First-principles data

- GaAl2BSb4 (P3m1): DFT (PBEsol) density 4.922 g/cm³, mean distance to the nearest neighbour 2.516 Å, lattice constant a 4.168 Å, lattice constant c 13.94 Å, mean distance from the Sb site to its first shell of neighbours 2.571 Å
- PbSi2C2Sn (Imm2): DFT (PBEsol) density 6.258 g/cm³, mean distance to the nearest neighbour 2.079 Å, lattice constant a 3.088 Å, lattice constant b 3.249 Å, lattice constant c 21.48 Å, mean distance from the Pb site to its 2 nearest neighbours 2.873 Å
- L21 CrCo₂Al, +0.8% biaxial strain in the (001) plane: DFT (PBEsol) density 7.259 g/cm³, mean distance to the nearest neighbour 2.446 Å, shortest distance from Co to its first shell of neighbours 2.446 Å, longest distance from Co to its first shell of neighbours 2.446 Å, strain normal to the (001) plane -1.003 %
- MgCoTe4 (P21/c): DFT (PBEsol) density 6.826 g/cm³, mean distance to the nearest neighbour 2.605 Å, lattice constant a 6.694 Å, lattice constant b 6.548 Å, lattice constant c 6.590 Å, β of the conventional cell 91.05 °